First-principles data

* gas-phase dissociation IrCp(thf)⁻ (in loosely held pieces) → IrCp⁻ + THF, thf: tetrahydrofuran: ωB97M-V//ωB97X-D3(BJ) (remark: not checked against measurements; a ground state's spin is unsure) energy of dissociation at 0 K 0.34 eV
* dissociation of gaseous CCl2BrI⁺ into CCl2Br and I⁺: ωB97M-V//ωB97X-D3(BJ) (remark: not checked against measurements; the ion is at best metastable) energy of dissociation at 0 K 2.31 eV
* gas-phase dissociation TiMe4⁺ (rearranged) → TiMe3 + CH3⁺: ωB97M-V//ωB97X-D3(BJ) (remark: not checked against measurements) energy of dissociation at 0 K 5.30 eV
* gas-phase dissociation SeCl(OMe)⁺ → Se(OMe) + Cl⁺: ωB97M-V//ωB97X-D3(BJ) (remark: not checked against measurements) energy of dissociation at 0 K 6.94 eV